Simulation summary

hexagonal ZrBr$_3$ (space group P6$_3$/mcm)
functional: r²SCAN
remark: doubtful
DOS within ~0.4 eV of E$_F$: 0.230 states/eV per atom